Calculations on a Tc interstitial defect (Tc(i)) in diamond cubic Si (#227) (charge 0, spin 1/2, about D2d symmetry, nucleus: Si with 4 Si at 2.36 Å, 6.08 Å from the atom with the most spin, mean of 8 alike) with DD-PBE0 on HSE06 geometries (remark: sensitive to the k-mesh) yield a spin-up minus spin-down electron count in the atom's Voronoi cell of 0.005 electrons.
With r2SCAN+rVV10, we obtain for polar orthorhombic (Pca21) Hf0.5Zr0.5O2 ((111) film at -3% biaxial strain, one quasi-random Hf16Zr16O64 cell, uniform polarization reversal with oxygen crossing the cation planes, through Pbcm) a volume per cation site at the transition state of 31.76 Å³ and a theoretical VBM–CBM gap (at the transition state) of 4.4 eV.